DFT results

We ran vdW-DF2 on HfV2S4Se2 (P-3m1) (on the lattice of TiV2S4Se2) and found that its mean density of states in a window of roughly ±0.2 eV centred on E_F is 0.411 states/eV per atom, its degree of spin polarisation around E_F is 82.28 % and its largest atomic spin magnetic moment is 1.153 Bohr magnetons.